First-principles data

Compound  Symmetry  Theory  Remark  Largest atom-resolved magnetic moment [μ_B]  Magnetisation μ_0M [T]  Energetic preference for ferromagnetism over the lowest-lying alternative ordering [meV per magnetic atom]
Ti3O5  Cmc21  r2SCAN+U  -  0.66  0.00  -6
Zn5Be4Fe3Si6O24  P1  r2SCAN+U  the magnetic order is undecided  3.38  0.30  0.0